Simulation summary

Task: estimate the r2SCAN result for D022 Ni₃Nb.
Answer: rms displacement along one axis at 298 K (Nb) 0.057 Å and rms displacement along one axis at 298 K (Ni) 0.066 Å